DFT results

According to r2SCAN+rVV10, the etch step (*Ge)2(*GeH)Si(OH) + H2O(g) → (*Ge)(*GeH)Si(OH)2 + *GeH (H2O breaking the Si-Ge back bond) on Si0.5Ge0.5(100)-(2×1):H (one H per dimer atom) (at the Si that starts bonded to O at 1.66, Ge at 2.39, Ge at 2.39 and Ge at 2.46 Å, whose 2.39 Å bond breaks, 1.22 nm² cell) (remark: one random arrangement of the alloy; so low a frequency is only rough) has a lower bound on the imaginary frequency of the transition state of 135 cm^-1.
According to r2SCAN+rVV10, the reaction SiCl4 → SiCl3* + Cl* (dissociative adsorption) on bare Si(100), with buckled dimers (p(2×2)) (1.18 nm² cell) (remark: so low a frequency is only rough) has a lower bound on the imaginary frequency of the transition state of 69 cm^-1.
At the r2SCAN+rVV10 level, the reaction O-SiH3* + H2O → O-SiH2(OH)* + H2 (co-reactant's ligand exchange; following O-H* + SiH3(NiPr2) → O-SiH3* + HNiPr2; the grafted Si is bonded to one O of the surface) on alpha-cristobalite SiO2 (101) surface, single silanol coverage 4.9 /nm² (1.63 nm² cell) shows a lower bound on the imaginary frequency of the transition state of 998 cm^-1.
According to r2SCAN+rVV10, the etch step (*Ge)2GeF2 + HF(g) → (*Ge)GeF3 + *GeH (HF breaking the Ge-Ge back bond; once the site has reacted with 1 F2) on F-terminated Ge(111) (one F per surface Ge atom) (1.25 nm² cell) (remark: an adsorbed atom starts beneath the surface; other bonds change too; so low a frequency is only rough) has a lower bound on the imaginary frequency of the transition state of 89 cm^-1.
According to r2SCAN+rVV10, the reaction Sb (adatom) + As (top layer) → Sb (top layer) + As (adatom) (an adatom's exchange into the top layer) on clean Si(001)-(2×1) surface with As as the topmost atomic layer (2.36 nm² cell) has a lower bound on the imaginary frequency of the transition state of 81 cm^-1.
At the r2SCAN+rVV10 level, the etch step COF2(g) → COF (on 1 Mg and 1 O) + F (on 2 Mg) (COF2 breaking its C-F bond) on bare MgO(100) (1.41 nm² cell) (remark: the saddle covers only a later part of the step; the saddle may be that of another motion; so low a frequency is only rough) shows a lower bound on the imaginary frequency of the transition state of 94 cm^-1.
According to r2SCAN+rVV10, the reaction CH3O3S* + H* → MeSO3H at a full inhibitor layer of methanesulfonic acid (bound by MeSO3H + OH* → CH3SO3* + H2O; 4.2 per nm²) on non-crystalline HfO2 with 6.7 surface OH groups per square nanometer (1.19 nm² cell) (remark: one patch of a glass that a learned potential made) has a lower bound on the imaginary frequency of the transition state of 248 cm^-1 and a ZPE contribution to the barrier height of -0.04 eV.
According to r2SCAN+rVV10, the reaction C4H12NSi* + H2 → C4H13NSi + H* at a full inhibitor layer of bis(dimethylamino)dimethylsilane (bound by SiMe2(NMe2)2 → SiC4H12N* + C2H6N*; 1.3 per nm²) on bare W(110) (1.48 nm² cell) (remark: the saddle covers only an earlier part of the step; the saddle may be that of another motion) has a lower bound on the imaginary frequency of the transition state of 180 cm^-1 and a zero-point energy difference between the transition state and the separated reactants of 0.10 eV.
At the r2SCAN+rVV10 level, the etch step CH2F2(g) → CH2F (on 1 N) + F (on 1 Si) (CH2F2 breaking its C-F bond) on pristine (0001) facet of β-phase Si3N4 (1.50 nm² cell) (remark: the surface is metastable, as it has a lower form; so low a frequency is only rough) shows a lower bound on the imaginary frequency of the transition state of 100 cm^-1.
At the r2SCAN+rVV10 level, the reaction Ru(chd)(CO)3 → Ru(chd)(CO)2* + CO* (Ru(chd)(CO)3 = tricarbonyl(1,3-cyclohexadiene)ruthenium) on bare Pt(111) surface (1.07 nm² cell) (remark: its electronic state is in doubt) shows a lower bound on the imaginary frequency of the transition state of 110 cm^-1 and a zero-point energy difference between the transition state and the separated reactants of -0.01 eV.
According to r2SCAN+rVV10, the reaction O-H* + Mo(cht)(CO)3 → O-Mo(CO)3(cht·H)* (Mo(cht)(CO)3 = tricarbonyl(cycloheptatriene)molybdenum) on model native oxide of Mo: a-MoO3, 4.1 OH nm⁻² (1.46 nm² cell) (remark: its electronic state is in doubt; one patch of a glass that a learned potential made) has a lower bound on the imaginary frequency of the transition state of 1260 cm^-1.
At the r2SCAN+rVV10 level, the reaction O-Hf(NMe2)3* + H2O → O-Hf(NMe2)2(OH)* + HNMe2 (co-reactant's ligand exchange; following O-H* + Hf(NMe2)4 → O-Hf(NMe2)3* + HNMe2; the grafted Hf is bonded to one O and one OH of the surface) on non-crystalline InGaZnO4 with 6.9 surface OH per nm² (1.16 nm² cell) (remark: one patch of a glass that a learned potential made; other bonds change too; the saddle covers only a later part of the step) shows a lower bound on the imaginary frequency of the transition state of 580 cm^-1.
At the r2SCAN+rVV10 level, the etch step SF4(g) → F (on 1 Al) + SF3 (near the surface, with no covalent bond to it), where the SF3 is held as a cation (SF4 breaking its S-F bond) on pristine α-Al2O3(0001) (1.37 nm² cell) (remark: so low a frequency is only rough) shows a lower bound on the imaginary frequency of the transition state of 133 cm^-1.
At the r2SCAN+rVV10 level, the etch step *AlF + *NH + HCl(g) → *AlF-Cl + *NH-H (HCl splitting its H-Cl bond over AlF and NH) on F/H-terminated AlN(10-10) (one F per surface Al, one H per surface N) (0.93 nm² cell) (remark: so low a frequency is only rough) shows a lower bound on the imaginary frequency of the transition state of 169 cm^-1.
According to r2SCAN+rVV10, the etch step (*C)3Si(OH) + HBr(g) → (*C)3SiBr + H2O(g) (HBr replacing OH) on OH-terminated 4H-SiC(0001) (one OH per surface Si atom) (0.98 nm² cell) (remark: on the hexagonally stacked one of this polytype's two terraces; the saddle covers only a later part of the step; the saddle may be that of another motion; so low a frequency is only rough) has a lower bound on the imaginary frequency of the transition state of 94 cm^-1.
According to r2SCAN+rVV10, the etch step *Ga + *NH2 + HF(g) → *Ga-F + NH3(g) (HF turning NH2 into NH3) on GaN(10-10) passivated with a single NH2 on every outermost Ga and a single H on every outermost N (0.99 nm² cell) (remark: the saddle covers only a later part of the step; so low a frequency is only rough) has a lower bound on the imaginary frequency of the transition state of 151 cm^-1.